First-principles data

Task: estimate the r²SCAN result for Bi substituting for Ge in RbGeFBr2 [P21/m] (1 in 6).
Answer: substitutional energy 1.17 eV

Q: What does HSE give for Co_{Cu} in Cu₂Cr₃TaS₈ (copper chromium tantalum sulfide) [P2/m, no. 10] (1 out of 4) (remark: not the ground state)?
A: The substitutional energy is -0.59 eV.

Task: estimate the SCAN result for the (010) facet of MgCd₂SSe₂ [Cmc2₁, no. 36] (10.9 Å thick).
Answer: EA 4.07 eV

Task: estimate the HSE result for Cd₃Zn₃SeTe₅ [P1, no. 1].
Answer: calculated width of the largest electronic gap close to EF 1.242 eV and calculated HOMO-LUMO gap 1.242 eV

Task: estimate the MACE-MPA-0 (machine-learned potential) result for V_{Al} (q = 0) (site 2 of 6) in Ti-Ta-Pt-Al compound Ti₃TaPt₂Al₆ [Imm2, no. 44] (24-atom cell, μi = μi(pure element)).
Answer: formation enthalpy 1.97 eV

Task: estimate the TM result for the (100) facet of CuAsO₄ [I4₁md, no. 109] (9.5 Å thick).
Answer: EA 7.28 eV

Task: estimate the GGA-PBEsol result for Au_{Cu} (site 3 of 4) in Hf-Zr-Cu compound HfZrCu₆ [Pmm2, no. 25] (1 out of 24).
Answer: substitutional energy -0.55 eV

Task: estimate the PBEsol+DMFT result for Nb_{Si} in CuSiO₃ [Pmma, no. 51] (25% Nb substitution) (remark: not the ground state).
Answer: largest screened d-shell local moment in the paramagnetic phase 0.693 Bohr magnetons and largest instantaneous d-electron local moment 0.867 Bohr magnetons